Calculated properties

LiInTeSe in Cc by r2SCAN+rVV10 → centre of gravity of the occupied Te 5p states with respect to the top of the valence band -1.54 eV, Se 4p orbital occupancy per atom 4.8, centre of gravity of the occupied Se 4p states with respect to the top of the valence band -2.06 eV
TlPd2S3 in R-3m, no. 166 by r²SCAN → centre of gravity of the occupied S 3p states with respect to the top of the valence band -2.89 eV
NbI3BrCl in P-1, no. 2 by r2SCAN+rVV10 → centre of gravity of the occupied Cl 3p states with respect to the top of the valence band -2.79 eV
CsGdS2 in P63/mmc by r2SCAN+rVV10 → centre of gravity of the occupied S 3p states with respect to the top of the valence band -1.25 eV
TlNb3VCl11 in Pnma, no. 62 by r2SCAN+U → centre of gravity of the occupied V 3d states with respect to the top of the valence band -1.56 eV, Cl 3p orbital occupancy per atom 5.3, centre of gravity of the occupied Cl 3p states with respect to the top of the valence band -4.67 eV
K4Y3ScTe8 in R-3m, no. 166 by r2SCAN+rVV10 → centre of gravity of the occupied Te 5s states with respect to the top of the valence band -10.22 eV, Te 5p orbital occupancy per atom 4.9, centre of gravity of the occupied Te 5p states with respect to the top of the valence band -1.81 eV
Na2CdGe2Se6 in Cc, no. 9 by r2SCAN+rVV10 → centre of gravity of the occupied Se 4p states with respect to the top of the valence band -1.92 eV
RbMn2PuBr8 in P-3, no. 147 by r2SCAN+U → centre of gravity of the occupied Pu 5f states with respect to the top of the valence band -0.80 eV, Br 4p orbital occupancy per atom 5.5, centre of gravity of the occupied Br 4p states with respect to the top of the valence band -2.00 eV
LaAg2SbSe4 in Imma, no. 74 by r2SCAN+rVV10 → centre of gravity of the occupied Sb 5s states with respect to the top of the valence band -8.62 eV, Sb 5p orbital occupancy per atom 2.4, Se 4p orbital occupancy per atom 4.6, centre of gravity of the occupied Se 4p states with respect to the top of the valence band -2.91 eV
Rb4As2S5 in Cm, no. 8 by r2SCAN+rVV10 → centre of gravity of the occupied S 3p states with respect to the top of the valence band -1.65 eV
CsMnNpCl6 in Imma, no. 74 by r2SCAN+U → centre of gravity of the occupied Np 5f states with respect to the top of the valence band -0.39 eV, Cl 3p orbital occupancy per atom 5.5, centre of gravity of the occupied Cl 3p states with respect to the top of the valence band -3.16 eV
Cs2MgGeTe4 in I-42m, no. 121 by r2SCAN+rVV10 → centre of gravity of the occupied Te 5s states with respect to the top of the valence band -10.04 eV, Te 5p orbital occupancy per atom 4.8, centre of gravity of the occupied Te 5p states with respect to the top of the valence band -1.36 eV